Computed values

[r2SCAN meta-GGA] CsIr2Al9 (P4/mbm, No. 127): formation energy = -0.38 eV per atom
[r²SCAN+U] Fe2MoO6 (P4_2/mnm, No. 136): maximum local moment m_max = 3.96 Bohr magnetons, volume magnetization μ_0M = 0.00 T, energetic preference for ferromagnetism over the lowest-lying alternative ordering = -100 meV per magnetic atom
[r2SCAN meta-GGA] SnGe2 (P-3m1, No. 164): shear elastic modulus = 38 GPa, E-modulus = 94 GPa
[r²SCAN+rVV10] CaMgSnS4(110) (Pnma, No. 62): E_surf = 0.76 J/m²
[r²SCAN+D4] hexagonal Ge2Sb2Te5 (P-3m1, No. 164): cell volume per atom = 30.7 Å3/atom
[r2SCAN meta-GGA] V5B12 (C2/m, No. 12): bulk modulus B_0 = 285 GPa
[r2SCAN meta-GGA] Zn2Ge3Ta2O13 (P-1, No. 2): bulk modulus B_0 = 190 GPa
[r2SCAN meta-GGA] TlAl3Mo3O11 (P6_3mc, No. 186): magnetization M = 0.00 μB per atom
[r2SCAN meta-GGA] NaCrTiO4 (P21/m): formation energy = -2.73 eV per atom
[r²SCAN+rVV10] Ba2Ac2GeSe2S (Pmma, No. 51): cell volume per atom = 33.6 Å3/atom
[r2SCAN meta-GGA] LuWN3 (Pbcn, No. 60): hydrogenic donor ionization energy E_D = 116.6 meV, effective donor Bohr radius a_D = 4.3 Å, static dielectric constant for point-charge screening = 14.8
[r2SCAN meta-GGA] LiNbFeSi(110) (F-43m, No. 216), without spin polarization: work function φ = 3.36 eV